DFT results

Si$_4$O$_5$N$_2$/Si(001), model's only Si atom bonded to three N and one Si in the Si in a stack by PBEsol on HSE06 geometries (remark: atoms' shifts narrowly missed their lab check; one small model of the interface; the frozen core made Si's shifts 12% too large in test molecules) -> initial-state Si 2p binding-energy shift (relative to the mean line inside the Si) 1.38 eV
nitrided SiO2 on Si0.75Ge0.25(110) strained to Si, model's only Si atom bonded to three Ge and one Si in the Si0.75Ge0.25 in a stack by PBEsol on HSE06 geometries (remark: atoms' shifts narrowly missed their lab check; one small model of the interface; the frozen core made Si's shifts 12% too large in test molecules) -> initial-state Si 2p binding-energy shift (relative to the mean line inside the Si0.75Ge0.25) 0.08 eV
SiO$_2$/Si(001), model's only Si atom bonded to two Si, one H and one O in the Si in a stack by PBEsol on HSE06 geometries (remark: atoms' shifts narrowly missed their lab check; one small model of the interface; the frozen core made Si's shifts 12% too large in test molecules) -> initial-state Si 2p binding-energy shift (relative to the mean line inside the Si) 0.25 eV